Calculated properties

| Crystal | Symmetry | Case | Functional | Remark | Result |
|---|---|---|---|---|---|
| La2Ir2Pt2P3 | I-4m2 | (100) surface, 8.2 Å film | optB88-vdW | doubtful: it includes the strain energy of another functional's geometry | surface energy 1.61 J m⁻² |
| TaNb4Ga3 | I4/mcm | (101) surface, 11.3 Å film | GGA-PBEsol | doubtful: the average over energy may be far from the value at the Fermi level itself, and can even change the other way | DOS within ~0.2 eV of EF 0.887 states/eV per atom |
| SrZn2AlSi | No. 107 | neutral vacancy on the aluminum sublattice, pure-element reservoirs, 25-atom supercell | HSE06 hybrid DFT | doubtful: it includes the strain energy of another functional's geometry | ΔEf 1.33 eV |
| LiTaIrAl | No. 216 | neutral vacancy on the iridium sublattice, 32-atom simulation cell | DD-r2SCANH | doubtful | theoretical HOMO-LUMO gap 0.000 eV |
| cubic ZnS | - | palladium dopant on a zinc site, 1 out of 16 | HSE06 hybrid DFT | doubtful: it includes the strain energy of another functional's geometry | ΔE_sub 2.85 eV |
| BaPtBi | No. 194 | (11-20) surface, 7.0 Å slab | r2SCAN meta-GGA | - | mean nearest-neighbour (NN) spacing 2.949 angstrom; separation of the film's two opposite outermost atomic planes 5.031 angstrom; shortest interatomic distance 2.646 angstrom |
| MnFe3 | I4/mmm | - | PET-OMat-S (machine-learned potential) | - | lowest Γ-point phonon frequency excluding acoustic modes (imaginary reported as negative) 187.5 1/cm |
| Cu2P | No. 225 | - | HSE06 hybrid DFT | - | DOS within ~0.2 eV of EF 0.319 states/eV per atom; ⟨vF⟩ 9.465 10⁵ m/s |
| Ag3Cu2Al3 | P3m1 | (11-20) surface, 5.7 Å film | r2SCAN meta-GGA | - | mean nearest-neighbour (NN) spacing 2.550 angstrom; separation of the film's two opposite outermost atomic planes 4.336 angstrom; shortest interatomic distance 2.379 angstrom |
| ordered Mg0.25Zn0.75O | No. 139 | (100) surface, 6.4 Å slab | rigid-ion Morse (force field) | - | surface energy 1.03 J m⁻² |
| BaZnSe2 | No. 62 | (001) surface, 22.8 Å slab | GGA-PBEsol | - | E_vac − E_CBM 3.49 eV |
| HfMoSn2Se8 | C2/m | - | rev-vdW-DF2 | - | mean atomic volume 24.7 Å^3/atom |
| Au2Cu3Zn3 | No. 47 | nickel dopant on a copper site (next to 4 Au, 4 Cu and 4 Zn), 1 out of 12 | r2SCAN+rVV10 | - | ΔE_sub 0.10 eV |
| YRhAu2 | No. 119 | neutral xenon in an interstitial position, 32-atom simulation cell | TASK | doubtful: a label or description may not fit the structure that was computed | DOS within ~0.4 eV of EF 0.340 states/eV per atom |
| Sr4SnP | No. 123 | - | r2SCAN+SOC | - | DOS within ~0.4 eV of EF 0.376 states/eV per atom |
| Ti2TeSe6 | C2/m | sheet, 1 layer | HSE06+D3(BJ) | - | E_vac − E_CBM 4.89 eV |